Computed values

clean α-Al2O3(1-102) slab, C atom (bonded to 2 C and N) of intact adsorbed aniline, coverage 0.82 per nm²
functional: PBEsol ΔSCF on r2SCAN+rVV10 geometries
remark: not checked against measurements
ΔBE(C 1s) vs. C bonded to N and 2 C in C6H5NH2(g): 0.15 eV

(101) surface of α-cristobalite SiO2 with a single-silanol density of 4.9 nm⁻², C atom (bonded to 3 H and C; 2.6 Å above the adsorbate-free surface's top heavy atom) of intact adsorbed AlEt2Cl, coverage 0.61 per nm²
functional: r2SCAN ΔSCF on r2SCAN+rVV10 geometries
remark: not checked against measurements
core-level C 1s binding-energy shift (relative to C bonded to 3 H and C in gaseous AlEt2Cl, a mean over 2 such atoms): -1.07 eV
initial-state part of the C 1s shift (relative to C bonded to 3 H and C in gaseous AlEt2Cl, a mean over 2 such atoms): -0.44 eV
final-state (screening) part of the C 1s shift (relative to C bonded to 3 H and C in gaseous AlEt2Cl, a mean over 2 such atoms): -0.63 eV

uncovered (111) face of rhodium, C atom (in CO; bonded to O, and to Rh of the surface) of reacted Cr(CO)6 (split into C4CrO4 (on Rh) and 2 × CO (on Rh)), coverage 1.01 per nm²
functional: r2SCAN ΔSCF on r2SCAN+rVV10 geometries
remark: not checked against measurements; other products may be lower
C 1s CLS with the bare substrate's work function added, vs. gaseous Cr(CO)6 (C site bonded to O and Cr): -2.45 eV
initial-state part of the C 1s shift (relative to C bonded to O and Cr in gaseous Cr(CO)6, after adding the adsorbate-free surface's work function): 0.04 eV
final-state (screening) part of the C 1s shift (relative to C bonded to O and Cr in gaseous Cr(CO)6, after adding the adsorbate-free surface's work function): -2.49 eV

uncovered (111) face of aluminum, C atom (bonded to 3 H and N; one of 8 alike) of intact adsorbed Zr(NMe2)4, coverage 0.91 per nm²
functional: r2SCAN ΔSCF on r2SCAN+rVV10 geometries
remark: not checked against measurements
core-level C 1s binding-energy shift (relative to C bonded to 3 H and N in gaseous Zr(NMe2)4, a mean over 8 such atoms, after adding the adsorbate-free surface's work function): -0.99 eV
initial-state part of the C 1s shift (relative to C bonded to 3 H and N in gaseous Zr(NMe2)4, a mean over 8 such atoms, after adding the adsorbate-free surface's work function): 1.01 eV
final-state (screening) part of the C 1s shift (relative to C bonded to 3 H and N in gaseous Zr(NMe2)4, a mean over 8 such atoms, after adding the adsorbate-free surface's work function): -2.00 eV

gaseous 1-methylcyclopentadiene (MeCpH), C atom (bonded to H and 2 C; C-C 1.35 to 1.46 Å; the higher in binding energy of 2 such), isolated molecule
functional: all-electron r2SCAN ΔSCF on r2SCAN+rVV10 geometries
C 1s binding energy shift relative to C bonded to 4 H in gas-phase CH4: -0.72 eV

O(2×1)/Mo(110) with threefold-hollow adsorption at θ_O = 0.5, C atom (bonded to 2 H and 2 C; one of 2 alike) of intact adsorbed BuNH2, coverage 0.89 per nm²
functional: r2SCAN ΔSCF on r2SCAN+rVV10 geometries
remark: not checked against measurements; the hole is probably overscreened in this small cell
core-level C 1s binding-energy shift (relative to C bonded to 2 H and 2 C in gaseous BuNH2, a mean over 2 such atoms, after adding the adsorbate-free surface's work function): -0.29 eV
final-state (screening) part of the C 1s shift (relative to C bonded to 2 H and 2 C in gaseous BuNH2, a mean over 2 such atoms, after adding the adsorbate-free surface's work function): -1.46 eV

H-terminated Ge(100)-(2×1) (one H per dimer atom), C atom (in C2H5Zn; bonded to 2 H, C and Zn) of the adsorbed product of the step Ge-H* + ZnEt2 → Ge-ZnEt* + C2H6, coverage 0.78 per nm²
functional: PBEsol ΔSCF on r2SCAN+rVV10 geometries
remark: not checked against measurements; the product may have lower forms
core-level C 1s binding-energy shift relative to C bonded to 2 H, C and Zn in gaseous ZnEt2: -1.09 eV

β-Si3N4(0001) with 6.0 NH2 and 6.0 NH per nm², C atom (in C9H24HfN3; bonded to 3 H and N; C-N 1.45 Å) of the adsorbed product of the step N-H* + Hf(NEtMe)4 → N-Hf(NEtMe)3* + HNEtMe, coverage 0.67 per nm²
functional: HSE06 ΔSCF on r2SCAN+rVV10 geometries
remark: not checked against measurements; the product may have lower forms
C 1s CLS referenced to C bonded to 3 H and N in free Hf(NMeEt)4, average of 4 like atoms: -1.30 eV

bare NiSi(010), in the setting Pnma, whose b is the shortest axis, C atom (bonded to 2 H, C and Zn) of intact adsorbed ZnEt2, coverage 0.44 per nm²
functional: r2SCAN ΔSCF on r2SCAN+rVV10 geometries
remark: not checked against measurements; the thin slab distorts; the surface is metastable, as it has a lower form; at best metastable, as a reacted form is lower
core-level C 1s binding-energy shift (relative to C bonded to 2 H, C and Zn in gaseous ZnEt2, after adding the adsorbate-free surface's work function): -1.61 eV
initial-state part of the C 1s shift (relative to C bonded to 2 H, C and Zn in gaseous ZnEt2, after adding the adsorbate-free surface's work function): 0.98 eV
final-state (screening) part of the C 1s shift (relative to C bonded to 2 H, C and Zn in gaseous ZnEt2, after adding the adsorbate-free surface's work function): -2.59 eV

(-111)-oriented monoclinic HfO2 after surface hydroxylation (2.3 × 10¹⁴ terminal and 2.3 × 10¹⁴ bridging OH groups/cm²), C atom (in C4FeO4; bonded to O and Fe; one of 4 alike) of the adsorbed product of the step Fe(CO)5 → Fe(CO)4* + CO, coverage 0.76 per nm²
functional: PBEsol ΔSCF on r2SCAN+rVV10 geometries
remark: not checked against measurements; the product may have lower forms; less sure, as electrons probably drifted into a level that the hole pulls down
core-level C 1s binding-energy shift (relative to C bonded to O and Fe in gaseous Fe(CO)5, a mean over 5 such atoms): -1.86 eV

fluorinated (111) face of bixbyite-structured Y2O3 carrying 3.1 bridging fluorine atoms per square nanometer, C atom (in C2H5S; bonded to 2 H, C and S) of reacted EtSH (split into C2H5S (on Y) and H (on O)), coverage 0.52 per nm²
functional: PBEsol ΔSCF on r2SCAN+rVV10 geometries
remark: not checked against measurements; other products may be lower
C 1s chemical shift relative to C bonded to 2 H, C and S in gas-phase ethyl mercaptan: -1.57 eV

dimerized (100) surface of Si0.5Ge0.5 with (2×1) periodicity and one chlorine atom adsorbed on each dimer atom, C atom (bonded to H and 2 C; one of 5 alike) of intact adsorbed aniline, coverage 0.82 per nm²
functional: HSE06 ΔSCF on r2SCAN+rVV10 geometries
remark: not checked against measurements; one random arrangement of the alloy
carbon 1s core-level binding-energy shift relative to C bonded to H and 2 C in gaseous aniline, a mean over 5 such atoms: 0.42 eV